formula; system; method; remark; shift of the top interface's electron barrier from the stoichiometric interface's [eV]
short-circuited W(110)/Hf0.5Zr0.5O2(001)/W(110) capacitor with a polar Pca2_1 film; 8 cation planes thick, ordered alloy, bcc W strained to fit the film, abrupt single-domain model, polarization counted from cubic fluorite, with Ta in place of all the outermost cations and 1/2 O added for each outermost cation at its top interface, polarized toward the top interface; TASK on r2SCAN+rVV10 geometries; not checked against measurements; -0.75
a shorted capacitor of polar (Pca21) Hf0.5Zr0.5O2 (001) between Mo(110) electrodes; 8 cation planes thick, ordered alloy, bcc Mo strained to fit the film, abrupt single-domain model, polarization counted from cubic fluorite, with 1/2 O added and 1/2 H added for each outermost cation at its top interface, polarized away from the top interface; PBEsol on r2SCAN+rVV10 geometries; not checked against measurements; 0.15
a shorted capacitor of polar (Pca21) Hf0.5Zr0.5O2 (111) between Ru(0001) electrodes; 6 cation planes thick, ordered alloy, hcp Ru strained to fit the film, abrupt single-domain model, polarization counted from cubic fluorite, with 1/4 O added for each outermost cation at its top interface, polarized toward the top interface; r2SCAN+rVV10; not checked against measurements; -0.06
a shorted capacitor of wurtzite Al0.67Sc0.33N (0001) between Pt(111) electrodes; 8 cation planes thick, ordered alloy with zigzag chains of the rarer cation, fcc Pt strained to fit the film, abrupt single-domain model, with 1/3 N removed and 1/3 O added for each outermost cation at its top interface, polarized away from the top interface; RPBE on r2SCAN+rVV10 geometries; not checked against measurements; 0.15